Calculated properties

1. TiZr₉Sc₂B₂₄ in P6/mmm, #191: DFT-r2SCAN shear modulus 239 GPa, Young's modulus 536 GPa
2. Ru₃NaO₈ in P3̄m1, #164: DFT-r2SCAN shear modulus 30 GPa, Young's modulus 75 GPa
3. AlSb: DFT-r2SCAN shear modulus 33 GPa, Young's modulus 82 GPa; vs experiment: shear modulus = 33 GPa (polycrystal, 298 K), Young's modulus = 83 GPa (polycrystal, 298 K)
4. Cu7O4(AsO4)2 in P-1: DFT-r2SCAN shear modulus 44 GPa, Young's modulus 118 GPa
5. scheelite VHoO₄: DFT-r2SCAN shear modulus 67 GPa, Young's modulus 178 GPa
6. Pd₂V in Immm, #71: DFT-r2SCAN shear modulus 78 GPa, Young's modulus 204 GPa
7. Mo₃ZnN₆ in R3m, #160: DFT-r2SCAN shear modulus 158 GPa, Young's modulus 405 GPa
8. Mn(SO4)2 in P-3: r2SCAN+U+rVV10 shear modulus 37 GPa, Young's modulus 83 GPa
9. TaTi₂O₆ in P4̄2₁m, #113: r2SCAN+U shear modulus 106 GPa, Young's modulus 275 GPa
10. AlCuBPN₄ in I4̄, #82: DFT-r2SCAN shear modulus 162 GPa, Young's modulus 405 GPa
11. Mo₂V₂TaC₃ in I4/mmm, #139: DFT-PBEsol shear modulus 143.8 GPa, Young's modulus 370 GPa
12. Sc₂CaO₄ in Pmmn, #59: DFT-r2SCAN shear modulus 60 GPa, Young's modulus 155 GPa
13. BaCoN in Cmcm: DFT-PBEsol shear modulus 22 GPa, Young's modulus 59 GPa
14. In₂Te₃ in Cc, #9: r2SCAN+rVV10 shear modulus 14 GPa, Young's modulus 34 GPa
15. Co₃Si₅ in C2/m, #12: DFT-r2SCAN shear modulus 105 GPa, Young's modulus 271 GPa
16. Re₃WC₂ in P3̄m1, #164: DFT-r2SCAN shear modulus 251 GPa, Young's modulus 625 GPa
17. Si₃B₂₂C₄ in Cm, #8: DFT-r2SCAN shear modulus 183 GPa, Young's modulus 431 GPa
18. AlMo2(BO3)3 in P-3c1: r2SCAN+U shear modulus 103 GPa, Young's modulus 265 GPa
19. InMnZn₂CuO₅ in R3m, #160: r2SCAN+U shear modulus 36 GPa, Young's modulus 99 GPa
20. ScSrIO₆ in P312, #149: DFT-r2SCAN shear modulus 43 GPa, Young's modulus 113 GPa
21. 1T-NiLi₂O₂: r2SCAN+U shear modulus 83 GPa, Young's modulus 206 GPa
22. Co2TiIn in Fm-3m: DFT-r2SCAN shear modulus 90 GPa, Young's modulus 224 GPa
23. Pd3Ge in I4/mcm: DFT-r2SCAN shear modulus 48 GPa, Young's modulus 130 GPa
24. Cd₂Cr₂C in P3̄m1, #164: DFT-r2SCAN shear modulus 54 GPa, Young's modulus 138 GPa